1. zinc blende indium phosphide, (Be_In–Hᵢ) defect complex, q = 0, C3v: RPBE at r²SCAN's lattice (remark: further local modes may be missing) bond length H-P (at the defect, 64-site cell, one k-point) 1.430 Å, bond length Be-H (at the defect, 64-site cell, one k-point) 2.007 Å